Simulation summary

We ran r2SCAN on Si5Sn (P3m1) and found that its volume is 22 Å³/atom.
When Sn4CGe3 (P-4m2) is calculated with HSE06, the density of states within about 0.2 eV of the Fermi level is 0.038 states/eV per atom.
We ran SevenNet-0 (machine-learned potential) on CdSiF6 (Fm-3m) and found that its shear modulus (Hill average) is 22.04 GPa, its Young's modulus (Hill average) is 60.55 GPa, its elastic constant C11 is 156.9 GPa, its elastic constant C12 is 41.30 GPa, its elastic constant C44 is 10.00 GPa and its Poisson's ratio (Hill average) is 0.374.
When LaYIn2Sc4Te4 (I4mm) is calculated with LDA, the energy of formation is -0.7 eV/atom.